| Formula | Symmetry | Method | Remark | Result | lab value |
|---|---|---|---|---|---|
| orthorhombic Ca3Ru | Cmcm, no. 63 | r2SCAN+rVV10 | - | field gradient Vzz (Ru) -1.79 ×10²¹ V/m²; field gradient's asymmetry (Ru) 0.20; quadrupole coupling size (Ru) 19.9 MHz; highest NQR line (Ru) 5.93 MHz | - |
| hexagonal As2BHf6 | P-62m, no. 189 | r²SCAN | - | resistivity times mean free path along worst axis 109 ×10⁻¹⁶ Ω m² | - |
| orthorhombic Ag4PdPt | Pmmm, no. 47 | r²SCAN | - | unscreened plasma energy of free electrons 6.39 eV; least unscreened plasma energy over polarisations 5.62 eV; plasmonic quality −ε1/ε2 at 633 nm 0.47; sunlight absorbed by an opaque piece 33 %; daylight through a 10 nm film 31 %; width of hyperbolic range 0.00 eV | - |
| hexagonal Ir2Sn2Zn3 | P63/mmc, no. 194 | r²SCAN | - | wavelength (dip in reflectance) 580 nm; reflectance (dip in reflectance) 39 % | - |
| KLi2SiF8 | P-1 | HSE | - | sizes of the largest moments within atomic spheres (F) 0.48 μB | - |
| La2PdAg | P21/m | r²SCAN | - | unscreened plasma energy of free electrons 3.62 eV; least unscreened plasma energy over polarisations 3.12 eV; lowest plasmon 10.79 eV; plasmonic quality −ε1/ε2 at 633 nm 0.30; sunlight absorbed by an opaque piece 42 %; daylight through a 10 nm film 37 % | - |
| rhombohedral Pt2Ta3Ti3 | R32, no. 155 | r²SCAN | metallic, and in good metals electrons carry most of the heat | bulk over shear modulus 1.91; longitudinal sound speed 5.11 km/s; transverse sound speed 2.83 km/s; mean sound speed 3.16 km/s; Debye temperature 370 K; minimum lattice thermal conductivity 0.93 W/(m K) | - |
| tetragonal N3TiZr2 | I4/mmm, no. 139 | r²SCAN | - | shear modulus 161 GPa; Young's modulus 401 GPa; Poisson ratio 0.24; density 6.65 g/cm³; hydrostatic bulk modulus 261 GPa; universal anisotropy index 0.24 | - |
| rhombohedral Mn2O3 | R-3, no. 148 | HSE | - | calculated least direct gap 1.38 eV | Mn2O3 (ζ, perovskite, P-1): band gap = 0.45 eV (direct) |
| BaAs2Se4 | Cc | r2SCAN+rVV10 | - | mean Bader basin volume (Ba) 28.6 Å³; mean Bader basin volume (As) 21.4 Å³; mean Bader basin volume (Se) 32.2 Å³ | - |
| tetragonal AmBaO4V | I4mm, no. 107 | r2SCAN+U | - | magnetisation 0.96 T; spin polarisation at Fermi level 100 % | - |
| tetragonal CuGa4Ni | I4/mcm, no. 140 | r²SCAN | - | unscreened plasma energy of free electrons 6.60 eV; lowest plasmon 14.90 eV; plasmonic quality −ε1/ε2 at 633 nm 0.40; sunlight absorbed by an opaque piece 29 %; daylight through a 10 nm film 21 %; width of hyperbolic range 0.00 eV | - |